compound	space group	system	theory	remark	electron effective mass [m_0]
Re2SSe2Te	P-1	-	HISS	-	1.40
In4Al4As5PSb2	P1, triclinic	-	r²SCAN	-	0.09
Al2Se5	C2/m, monoclinic	isolated sheet, 4-layer-thick film	LDA	-	0.22
Fr2SnI4	I4/mmm, tetragonal	-	TASK	-	0.19
In2Al3PAs4	Cm, monoclinic	-	TM	doubtful	0.11
CoSb2O3Br2	P-1, triclinic	isolated sheet, 2-layer-thick film	HISS	not the ground state	0.49
PbSn2S2Se	Cmc21, orthorhombic	-	LDA	-	0.34
Sr2P2O7	C2/m	-	r²SCAN	-	0.51
Pb4At7I	Cm, monoclinic	-	r2SCAN+rVV10	-	0.23
Hf2SSe3	P2/m, monoclinic	isolated sheet, 2-layer-thick film	r2SCAN+D3(BJ)	-	0.38
FeWO4Cl	P4/nmm, tetragonal	isolated sheet, 1-layer	rVV10	not the ground state	1.46
SnSiO4	F-43m, cubic	-	LAK	-	0.51
Cs2GeCl5Br	I4mm	-	r2SCAN+SOC	-	0.69
CdI2-type CaI2	P-3m1	-	r2SCAN+D3(BJ)-ATM	-	0.75
Se3S5	P1, triclinic	-	HSE06+D3(BJ)	-	0.63
RbAgF2	R-3m, rhombohedral	-	PBEsol+D3	-	0.95